First-principles data

Crystal  System  Method  Remark  CBM depth below vacuum [eV]
GeSb₂STe₃  2D sheet, ε_yy = +3%, other strain components zero, y in-plane and ⊥ shortest lattice vector  DFT (PBE)  doubtful  4.7
ScBiSe₂Te  2D sheet  DFT (PBEsol)  -  5.1
InSbS3  sheet, on the lattice of BiSbS3  DFT (PBE)  -  4.6
InCuP₂Se₆  2D sheet, +2% uniaxial strain along the shortest lattice vector  HSE06 hybrid DFT  -  4.2